| Crystal | Symmetry | Case | Method | Result |
|---|---|---|---|---|
| hexagonal VB$_{2}$ | - | Na$_{\mathrm{V}}$ defect, 1 in every 8 substituted | r2SCAN | a 2.994 angstrom; c-axis lattice parameter 3.073 angstrom; mean dopant–neighbour distance over the 12 closest atoms 2.338 angstrom; volumetric strain based on volume per atom 2.309 % |
| NbMoCuAl3 | P63mc | - | r2SCAN | density of states within about 0.4 eV of the Fermi energy 0.339 states/eV per atom; enthalpy of mixing ΔH$_{mix}$ from the P63/mmc end members Nb$_{2}$CuAl$_{3}$ and Mo$_{2}$CuAl$_{3}$ -18.14 meV atom⁻¹ |
| Pb$_{6}$S$_{2}$SeTe$_{3}$(010) | C2/m | t$_{film}$ = 13.2 Å | HSE06 | theoretical direct band gap 1.545 eV |
| Ga$_{2}$Pt$_{9}$Cr | P4/mmm | Si$_{\mathrm{Ga}}$ defect, 1 in every 8 substituted | r2SCAN | substitution energy E$_{sub}$ 0.21 eV |